First-principles data

## (110)-oriented KAgC₂ surface in P4/mmm, No. 123, 12.0 Å thick film
r2SCAN+rVV10 results
VBM depth below vacuum: 5.28 eV

## Li₂PdI₆ in P3̄1m, No. 162, two-dimensional structure, 2-layer slab
r2SCAN+D3(BJ) results
VBM depth below vacuum: 6.35 eV

## (100)-oriented Mg₂Cd₃Se₂Te₃ surface in Imm2, No. 44, 4.5 Å thick film
DFT-r2SCAN results
VBM depth below vacuum: 5.82 eV

## AuInTe2, neutral Te-on-In antisite in a sheet, 32-atom cell
r2SCAN+D3(BJ) results
VBM depth below vacuum: 4.99 eV